Computed values

transition-state theory on r2SCAN+rVV10 predicts that a single Ga adatom on Au(111) (remark: this method missed its lab check on barriers) has a jump rate per path along the easiest diffusion direction at 25 °C of 5.2e+10 s⁻¹.

transition-state theory on HSE06//r2SCAN+rVV10 with r2SCAN+rVV10's prefactor predicts that a single Ta adatom on bare Ge(100), with buckled dimers (p(2×2)) (remark: the same calculation in r2SCAN+rVV10 missed its lab check on barriers; it lies within the top layers, so is no ordinary adatom; the program warned about an electronic state; assumes that the spin changes freely along the path) has a jump rate per path along the easiest diffusion direction at 25 °C of 6.2e-25 s⁻¹, a jump rate per path along the easiest diffusion direction at 100 °C of 1.7e-17 s⁻¹, a jump rate per path along the easiest diffusion direction at 250 °C of 5e-09 s⁻¹ and a jump rate per path along the easiest diffusion direction at 400 °C of 0.00025 s⁻¹.

transition-state theory on r2SCAN+rVV10 gives one gallium atom adsorbed on a 1T-phase PtSe$_{2}$ monolayer (remark: this method missed its lab check on barriers; may depend on the cell and k-mesh) a jump rate per path along the easiest diffusion direction at 25 °C of 2.8e+08 s⁻¹, a jump rate per path along the easiest diffusion direction at 100 °C of 1.7e+09 s⁻¹, a jump rate per path along the easiest diffusion direction at 250 °C of 1.4e+10 s⁻¹ and a jump rate per path along the easiest diffusion direction at 400 °C of 4.4e+10 s⁻¹.

transition-state theory on r2SCAN+rVV10 gives one Cu adatom on 0.25 ML C/Co(0001) (remark: not checked against measurements; the added element's arrangement is assumed; the prefactor is assumed, and may be tenfold off) a jump rate per path along the easiest diffusion direction at 25 °C of 16 s⁻¹, a jump rate per path along the easiest diffusion direction at 100 °C of 4400 s⁻¹, a jump rate per path along the easiest diffusion direction at 250 °C of 2.7e+06 s⁻¹ and a jump rate per path along the easiest diffusion direction at 400 °C of 1e+08 s⁻¹.

transition-state theory on PBEsol predicts that W/Al(111) (single adatom, 1.5% biaxial compression) (remark: not checked against measurements; the adatom is metastable, as it's lower once it enters or rearranges the surface; the prefactor is assumed, and may be tenfold off; only a scale, as the barrier is under 3 kT) has a jump rate per path along the easiest diffusion direction at 250 °C of 6e+11 s⁻¹ and a jump rate per path along the easiest diffusion direction at 400 °C of 1.5e+12 s⁻¹.

transition-state theory on PBEsol with r2SCAN+rVV10's prefactor gives a bismuth adatom on tungsten (110) (remark: the same calculation in r2SCAN+rVV10 missed its lab check on barriers) a jump rate per path along the easiest diffusion direction at 25 °C of 610 s⁻¹, a jump rate per path along the easiest diffusion direction at 100 °C of 47000 s⁻¹, a jump rate per path along the easiest diffusion direction at 250 °C of 6.6e+06 s⁻¹ and a jump rate per path along the easiest diffusion direction at 400 °C of 1e+08 s⁻¹.

transition-state theory on RPBE gives a Rh self-adatom on Rh(111) in the presence of 0.25 ML S (remark: not checked against measurements; the added element's arrangement is assumed; the prefactor is assumed, and may be tenfold off) a jump rate per path along the easiest diffusion direction at 25 °C of 6300 s⁻¹, a jump rate per path along the easiest diffusion direction at 100 °C of 510000 s⁻¹, a jump rate per path along the easiest diffusion direction at 250 °C of 8.2e+07 s⁻¹ and a jump rate per path along the easiest diffusion direction at 400 °C of 1.5e+09 s⁻¹.

transition-state theory on rev-vdW-DF2 gives a single Cr adatom on θ-TaN(0001), with a full layer of NH in the places of the next N (remark: the same calculation in r2SCAN+rVV10 missed its lab check on barriers; an idealized termination; the prefactor is assumed, and may be tenfold off) a jump rate per path along the easiest diffusion direction at 25 °C of 1.2e-09 s⁻¹, a jump rate per path along the easiest diffusion direction at 100 °C of 3.4e-05 s⁻¹, a jump rate per path along the easiest diffusion direction at 250 °C of 4.6 s⁻¹ and a jump rate per path along the easiest diffusion direction at 400 °C of 3400 s⁻¹.